Simulation summary

ferroelectric orthorhombic HfO2, Ta replacing Hf neighboring La replacing Hf (TaHf–LaHf), charge +1, spin 1/2, about C1 symmetry, nucleus: Hf with 7 O at 2.02 to 2.24 Å, 2.09 Å from the atom with the most spin; DD-PBE0 on HSE06 geometries (remark: a lower, rearranged state exists; the electron may be partly the host's own); net spin on the atom (in its Voronoi cell): -0.012 electrons
amorphous In-Zn mixed oxide with a molar In-to-Zn ratio of 1:3, O atom (bonded to 1 In and 3 Zn at 1.93 to 2.19 Å), undefected host, quenched structure no. 6; r2SCAN with semicore states (remark: such values missed their lab check; a learned potential made the glass); quadrupole coupling C_Q of ¹⁷O: 2.91 MHz
single Co adatom on the Mo_0.75Ag_0.25 top layer of Mo(110); transition-state theory on r2SCAN+rVV10 (remark: not checked against measurements; functionals disagree on its spin; the added element's arrangement is assumed; the prefactor is assumed, and may be tenfold off); rate per path of exchange with a surface atom (25 °C): 1.6e-11 s⁻¹; rate per path of exchange with a surface atom (100 °C): 7.8e-07 s⁻¹; rate per path of exchange with a surface atom (250 °C): 0.18 s⁻¹; rate per path of exchange with a surface atom (400 °C): 160 s⁻¹
amorphous Ga-Zn mixed oxide with a molar Ga-to-Zn ratio of 1:1, 11 O atoms (those within 4 Å of the defect) at an O vacancy (charge 0; the missing O was bonded to 2 Ga and 1 Zn; nearest metals Ga at 1.7 Å, Zn at 1.9 Å, Ga at 2.9 Å, Ga at 3.0 Å and Ga at 3.6 Å); r²SCAN (remark: not checked against measurements; a learned potential made the glass; includes a lasting rearrangement of the glass); mean initial-state O 1s binding-energy shift (relative to the same atoms without the defect): 0.11 eV
A-La2O3, C replacing La (CLa), net magnetization 1 μB (q = -2), 2 μB (q = -3), metastable geometry for q = -2; DD-r2SCAN (remark: one charge is never the lowest (negative U); the same atoms are lower as another defect; such values missed their lab check); relaxation energy (charge -2, from the geometry of charge -3): 1.36 eV; relaxation energy (charge -3, from the geometry of charge -2): 1.25 eV
(Zn, Nb) co-doped CaTiO3 perovskite (1 Zn and 2 Nb on Ti sites per 8 f.u.), relaxed to zero stress, lowest-energy configuration sampled, SG P1; r2SCAN+rVV10 (remark: not checked against measurements); effective coordination number of Ti: 5.8; largest displacement of Ti from its ideal site: 0.12 Å; mean bond length of Zn: 2.068 Å; shortest bond of Zn: 2.049 Å; effective coordination number of Zn: 6; largest displacement of Zn from its ideal site: 0.01 Å
CH3C(C)NC adsorbed on Al/Co-terminated CoAl(110) precovered with 14.3 Al per nm², 0.91 nm² cell; rev-vdW-DF2; shortest bond from adsorbate C to surface Al: 1.96 Å; longest C-N bond length within the adsorbate: 1.38 Å; longest C-C bond length within the adsorbate: 1.51 Å; C-H bond length within the adsorbate: 1.10 Å
uncovered (0001) face of cobalt, C atom (in CH2O; bonded to 2 H and O, and to Co of the surface) of the adsorbed product of the step OMe* → H2C=O* + H* (earlier: OMe is adsorbed alone), coverage 1.19 × 10¹⁴ cm⁻²; r2SCAN+rVV10 (remark: the product may have lower forms); bond length C-H: 1.09 Å; bond length C-O: 1.36 Å; bond length C-Co (to the surface): 1.98 Å; height above the adsorbate-free surface's top heavy atom: 2.1 Å